optB86b-vdW gives Te4Zr (P2_1/m) an E_f of -0.56 eV per atom.
r²SCAN+DMFT at 600 K with J = 0.2 eV and a fixed double counting gives Co4GaMn3 (I4/mmm) (j: 0.2, double counting: fixed, bands: r2scan, kelvin: 600) a change in resistivity ρ on lowering the assumed scattering rate from Γ to Γ/10 of 55 %.